| crystal | symmetry | case | theory | remark | surface energy σ [J/m^2] |
|---|---|---|---|---|---|
| Cs2GeBr6 | Fm-3m | (111) surface, 12.3 Å film | BLYP+D3(BJ) | doubtful: it includes the strain energy of another functional's geometry | 0.23 |
| LuYO4 | Cm, #8 | (010)-oriented surface, thickness t = 9.1 Å | HSE06 | - | 1.43 |
| La2Y4Sn3O2 | I4/mmm | (101) surface, 13.7 Å film | r2SCAN+rVV10 | - | 1.15 |
| B3P2As | P3m1, #156 | (11-20)-oriented surface, thickness t = 9.8 Å | PBEsol | - | 1.94 |
| LiBa2AgP2 | P-6m2, #187 | (11-20)-oriented surface, thickness t = 8.9 Å | r2SCAN+D3(BJ)-ATM+SOC | doubtful: it includes the strain energy of another functional's geometry | 0.89 |
| La2GaTe | R-3m, #166 | (11-20)-oriented surface, thickness t = 6.5 Å | PBEsol | - | 0.88 |
| YRh4Ge2 | P42/mnm, #136 | (001)-oriented surface, thickness t = 5.8 Å | HSE06 | doubtful: it includes the strain energy of another functional's geometry | 2.10 |
| Sn4GeSe5 | I4, #79 | (110)-oriented surface, thickness t = 13.1 Å | MACE-MPA-0 (machine-learned potential) | - | 0.15 |